Computed values

When Sr2NiF6 (space group Cmce) is calculated with GW (G₀W₀@r²SCAN) (remark: doubtful), the calculated smallest valence-to-conduction band gap at the same k-point is 4.299 eV.